Formula, Symmetry, Theory, Net magnetic moment [μB/atom]
Cu2MnSiSSe3, Cm, r2SCAN, 0.62